Calculated properties

[r²SCAN+rVV10] AlSb (111)B deposited on hexagonal MoS2 (0001): work of interfacial separation = 0.258 J/m2, shortest interatomic distance across the interface = 3.63 Å, interface dipole Δ = 0.000315 eV
[r²SCAN+rVV10] Fm-3m Ag(100) on P21/c Ba3P14(011) (remark: this method failed a lab check: work of separation): work of interfacial separation = 0.505 J/m2
[DFT (r2SCAN)] Ni2CaP2 (#139): atomic volume = 14.1 A^3/atom
[r²SCAN+rVV10 with HSE06 band edges] ZrN (100)/HgCdTe2 (001) [zincblende (100)] contact (remark: this method failed a lab check: a barrier's change between two metals on one substrate): electron Schottky barrier = -0.205 eV, hole Schottky barrier = 0.637 eV